HSE06 hybrid DFT gives the (001) surface of Cs2HgI4 (P21/m) (ending in Cs over I, from the bulk band edges) an electron affinity of 2.73 eV.
r²SCAN+U gives a (0 0 1)-oriented surface of ZrVO4 (I4_1/a) (2 O termination above ZrV, from the bulk band edges) an electron affinity of 4.96 eV.
HSE06 hybrid DFT gives a (1 1 0)-oriented surface of melilite-type Ba2ZnGe2O7 (Ba termination above 2 O, from the bulk band edges) an electron affinity of 0.82 eV.
r²SCAN+rVV10 gives a (1 1 0)-oriented surface of Sr3LaP3 (P2_13) (P termination above SrLaP2, from the bulk band edges) an electron affinity of 2.42 eV.
r2SCAN meta-GGA gives a (0 0 1)-oriented surface of Ca2SnO2S2 (C2/m) (S termination above Ca, from the bulk band edges) an electron affinity of 2.35 eV.
r2SCAN meta-GGA gives a (0 0 1)-oriented surface of Sr2YTaO6 (P2_1/c) (O termination above 2 Sr, from the bulk band edges) an electron affinity of 0.09 eV.
HSE06 hybrid DFT predicts that a (1 0 1)-oriented surface of SrBr2·H2O (Pnma) (H termination above Br, O and H, from the bulk band edges) has an electron affinity of 1.05 eV.
HSE06 hybrid DFT gives a (1 0 0)-oriented surface of C12H12BN8Tl (P-1) (Tl termination above H, from the bulk band edges) an electron affinity of 0.53 eV.
r2SCAN meta-GGA predicts that a (11-20)-oriented surface of BaRu2O6 (P-31m) (2 O termination above O, from the bulk band edges) has an electron affinity of 4.58 eV.
r2SCAN meta-GGA gives a (0 1 0)-oriented surface of LaAgW2O8 (C2/m) (La termination above 2 O and W, from the bulk band edges) an electron affinity of 1.68 eV.
HSE06 hybrid DFT gives a (1 1 0)-oriented surface of spinel Y2MgSe4 (a half-occupied layer of YSe2 termination above YMgSe2, from the bulk band edges) an electron affinity of 4.31 eV.
HSE06 hybrid DFT predicts that a (1 0 -1)-oriented surface of double perovskite Nd2CoMnO6 (O termination above O, O and Nd2CoMn, from the bulk band edges) (remark: 4f levels left out) has an electron affinity of 3.61 eV.
HSE06 hybrid DFT gives a (1 1 0)-oriented surface of Lu2CdS4 thiospinel (a half-occupied layer of Lu termination above S, from the bulk band edges) an electron affinity of 3.77 eV.
HSE06 hybrid DFT gives the (021) surface of C6H5Br3Se (C2/c) (ending in H (out of HBr) over half a plane of C2H2Br2, H, C, C, Br (out of HBr) and H, from the bulk band edges) an electron affinity of 4.52 eV.
HSE06 hybrid DFT gives a (1 0 1)-oriented surface of BaLa2MnS5 (I4/mcm) (La termination above S, from the bulk band edges) an electron affinity of 2.34 eV.
r2SCAN meta-GGA predicts that a (1 0 0)-oriented surface of Ba4Ti3O10 (I4/mmm) (Ba4Ti3O10 termination above Ba4Ti3O10, from the bulk band edges) has an electron affinity of 2.48 eV.